Crystal	Symmetry	Case	Functional	Remark	Result
a-InGaZnO4 (low density, 5.53 g/cc)	-	O atom (bonded to 1 In and 3 Zn; to 2 In and 2 Zn without the defect; 3.54 Å from the defect) at an O vacancy (charge +2; the missing O was bonded to 1 In and 3 Zn; nearest metals Zn at 2.1 Å, In at 2.2 Å, Zn at 2.7 Å, Zn at 2.8 Å and Ga at 3.3 Å)	r2SCAN	such values missed their lab check; a learned potential made the glass; the sign means little, as η is near 1	quadrupole coupling C_Q of ¹⁷O 1.40 MHz; field-gradient asymmetry η 0.90
o-hafnium oxide	#29	substitutional Mn on the Hf site (Mn_Hf)	r2SCAN	-	unpaired electrons (charge +1) 2; unpaired electrons (charge 0) 3; unpaired electrons (charge -1) 4; unpaired electrons (charge -2) 5; local moment on the Mn atom (charge +1, in its PAW sphere) 2.87 μB; local moment on the Mn atom (charge 0, in its PAW sphere) 2.93 μB
porous low-k organosilicate glass (SiCOH) with two methyl groups per three Si atoms (simulated as Si27C18O45H54)	-	one NH3 molecule, single-cell bottleneck, center-to-nearest-atom distance 1.95 Å in the pristine glass, closest gas–glass approach 2.35 Å between H and H	transition-state theory on r2SCAN+rVV10	not checked against measurements; the glass is a bond-switching model; what the saddle joins is unconfirmed; one of the path's saddles is unconfirmed, so the barrier may be too low; a lower path may be missing; uncertain by an order of magnitude or more; a real film may be far more permeable	log10 of the permeability in mol/(m s Pa) (that cell's, dilute gas, 25 °C) -11.8; log10 of the permeability in mol/(m s Pa) (that cell's, dilute gas, 200 °C) -12.4; log10 of the permeability in mol/(m s Pa) (that cell's, dilute gas, 400 °C) -12.6
amorphous SiO2 slab with an areal density of 4.1 OH per nm²	-	etch step (*O)2SiF(OH) + HCl(g) → (*O)SiClF(OH) + *OH (HCl breaking the Si-O back bond), site with one Si atom initially bonded to one F (1.59 Å) and three O (1.59, 1.61, 1.63 Å), 1.45 nm² surface cell	transition-state theory on ωB97M-V//r2SCAN+rVV10	r2SCAN+rVV10 missed its lab check on barriers; one patch of a glass that a learned potential made; one site of one small amorphous model; the reference surface relaxed to a lower form; the surface is metastable, as it has a lower form	log10 of the rate of crossing the barrier in s⁻¹ (from the gas at 1 Torr, per free site, 25 °C) -14.8; log10 of the rate of crossing the barrier in s⁻¹ (from the gas at 1 Torr, per free site, 250 °C) -7.6; log10 of the rate of crossing the barrier in s⁻¹ (from the gas at 1 Torr, per free site, 600 °C) -3.6; log10 of the rate constant of crossing the barrier in s⁻¹ (from the adsorbed state, 25 °C) -11.1; log10 of the rate constant of crossing the barrier in s⁻¹ (from the adsorbed state, 250 °C) -1.1; log10 of the rate constant of crossing the barrier in s⁻¹ (from the adsorbed state, 600 °C) 4.2
clean (110) surface of tungsten	-	reaction MoOF4 → MoF4* + O* at a full inhibitor layer of acetic acid (bound by AcOH → C2H3O2* + ½ H2; 7.4 per nm²), less one molecule per cell,, 1.48 nm² of surface per supercell	r2SCAN+rVV10	the inhibitors move aside, over an unknown barrier	Bader charge of the reacting Mo atom at the transition state 2.38 e; Bader charge of the reacting O atom at the transition state -1.18 e
amorphous In-Ga-Zn oxide (In:Ga:Zn = 1:3:6)	-	O atom (bonded to 1 In and 3 Zn; 3.64 Å from the defect) at an O vacancy (charge +2; the missing O was bonded to 1 Ga and 3 Zn; nearest metals Zn at 2.1 Å, Ga at 2.3 Å, Zn at 2.5 Å, Zn at 2.6 Å and Zn at 3.1 Å)	HSE06 on r2SCAN geometries	such values missed their lab check; a learned potential made the glass; includes a lasting rearrangement of the glass	quadrupole coupling C_Q of ¹⁷O -2.66 MHz
SiClN(CH3)2 adsorbed on Si-terminated Mo5Si3(110)	-	-	r2SCAN+rVV10//rev-vdW-DF2	the same calculation in rev-vdW-DF2 missed its lab check	formation energy (against CH4(g), NH3(g), SiH4(g), HCl(g) and H2(g)) -0.38 eV
amorphous InZnO_x (In/Zn = 1/3)	-	H atom (neighbours Zn at 1.74 Å (which has 5 O), Zn at 1.84 Å (4 O); nearest O at 2.30 and 2.35 Å) with the most spin in its sphere at interstitial H (charge 0; as H on metal; nearest metals Zn at 1.7 Å, Zn at 1.8 Å, Zn at 2.8 Å, Zn at 2.9 Å and In at 2.9 Å)	HSE06 on r2SCAN geometries	a learned potential made the glass; the structure isn't a minimum in HSE06; this form is never the stable one in HSE06	isotropic ¹H hyperfine coupling 873 MHz; principal ¹H hyperfine value (smallest in size) 869 MHz; principal ¹H hyperfine value (middle in size) 873 MHz; principal ¹H hyperfine value (largest in size) 876 MHz
fluorinated wz-ZnO(10-10), 11.9 F nm⁻²	-	ligand transfer F* + BBr3 → Br* + BFBr2, which hands Br to a top Zn atom (originally bonded to 4 F and 1 O), periodic surface cell, 1.34 nm² in area	rev-vdW-DF2//r2SCAN+rVV10	not checked against measurements; the surface is metastable, as it has a lower form	adsorption energy before reaction (negative if bound) -1.00 eV; reaction energy (from the separated reactants to the separated products) -1.33 eV; reaction energy (from the separated reactants to the adsorbed products, before desorption) -2.12 eV; desorption energy of the gaseous product 0.79 eV
amorphous 1:1:2 indium-gallium-zinc oxide	-	Zn atom (neighbours O at 1.85, 1.92 and 2.02 Å; H at 1.65 Å; nearest metal Zn at 2.85 Å; 1.65 Å from the defect) at interstitial H (charge 0; as H on metal; nearest metals Zn at 1.6 Å, Zn at 2.1 Å, Zn at 2.8 Å, Zn at 3.2 Å and In at 3.3 Å)	LAK on r2SCAN geometries	a learned potential made the glass; the structure isn't a minimum in HSE06; the isotropic part lacks core polarization; this form is never the stable one in HSE06	isotropic ⁶⁷Zn hyperfine coupling -6.3 MHz; principal ⁶⁷Zn hyperfine value (smallest in size) -5.3 MHz; principal ⁶⁷Zn hyperfine value (middle in size) 18.9 MHz; principal ⁶⁷Zn hyperfine value (largest in size) -32.7 MHz
Ca/Zr co-substituted wurtzite AlN with cation-site fractions of 16.7% Ca and 16.7% Zr	-	(0001) film, -1% epitaxial strain, one Al32Ca8Zr8N48 SQS supercell, single-domain state	r2SCAN+rVV10	not checked against measurements	piezoelectric constant e33 1.60 C/m²; piezoelectric constant e31 -0.82 C/m²; piezoelectric constant e15 -0.42 C/m²; piezoelectric constant e31,f of a clamped film -1.63 C/m²
pristine (110) facet of Mo	-	ordered monolayer of the phosphonic acid C6H7O3P (R-PO(OH)2 → RPO3* + H2, R = phenyl), coverage 3.58 molecules nm⁻², 1 per surface cell	BEEF-vdW on rev-vdW-DF2 geometries	not checked against measurements	reaction energy per molecule (from the uncoated surface and the gas, negative if favourable) -3.25 eV; work function of the uncoated surface 4.79 eV